Task: estimate the PBE0-D3(BJ) result for gaseous [ZnH(SMe)]2.
Answer: r(Zn-H) between the central atom and the ligand 1.534 Å, r(Zn-S) between the central atom and the ligand 2.339 Å, IAO net atomic charge on the central zinc atom 1.15 e, Q_Bader of the central Zn 0.81 e and intramolecular distance between the two central atoms 3.009 Å

Task: estimate the PBE0-D3(BJ) result for gaseous ZnH(SH).
Answer: r(Zn-H) between the central atom and the ligand 1.514 Å, r(Zn-S) between the central atom and the ligand 2.155 Å, IAO net atomic charge on the central zinc atom 1.11 e and Q_Bader of the central Zn 0.79 e